Simulation summary

Crystal & Symmetry & System & Theory & Remark & Bulk modulus [GPa] \\
\hline
Ca2BO3F & R-3c & - & AM05 & - & 56 \\
tetragonal Cu3 Nb1 V2 & P4/mmm, tetragonal & lattice parameters set to V$_2$NbIr$_3$ values & PBEsol & - & 124 \\
rhombohedral F6 K1 U1 & R$\bar{3}$, rhombohedral & - & LDA+U & doubtful & 26 \\
monoclinic As1 Ca1 Cd1 & C2/m, monoclinic & - & HSE06 & - & 48 \\
CoNi7 & P-6m2 & - & LDA & - & 255 \\
trigonal Co3 Mn2 Zn1 & P$\bar{3}$m1, trigonal & - & MACE-MPA-0 (machine-learned potential) & - & 163 \\
orthorhombic Ge3 Zr1 & Cmcm, orthorhombic & - & PBEsol & - & 110 \\
monoclinic As2 Ga5 N2 Sb1 & Cm, monoclinic & - & PET-MAD-S 1.6 (machine-learned potential) & - & 88 \\
tetragonal Nb1 Pd1 & P4/nmm, tetragonal & - & HSE06 & - & 204 \\
tetragonal Co2 Cu1 Ga1 Te4 & I$\bar{4}$2m, tetragonal & - & MACE-MPA-0 (machine-learned potential) & not the ground state & 43 \\
monoclinic Au1 P1 S2 & Pm, monoclinic & - & rev-vdW-DF2 & - & 30 \\
cubic Ga6 O12 S1 Sr4 & I$\bar{4}$3m, cubic & - & SevenNet-l3i5 (machine-learned potential) & - & 77 \\
tetragonal Hg5 La1 Sr4 & P4/mmm, tetragonal & - & PBEsol & - & 37 \\
tetragonal Cu1 Nb1 Ru1 & I4mm, tetragonal & - & SG4 & - & 222 \\
orthorhombic Cs1 F10 P2 Rb3 & Pmm2, orthorhombic & - & PBEsol & - & 18 \\
cubic Ir1 Li1 Si1 Ti1 & F$\bar{4}$3m, cubic & - & MACE-MPA-0 (machine-learned potential) & - & 206 \\